{"formula": "the gas-phase dissociation PO⁻ → P + O⁻", "xc": "ωB97M-V//ωB97X-D3(BJ)", "remark": "not checked against measurements", "dissociation energy (T = 0 K) [eV]": 5.81}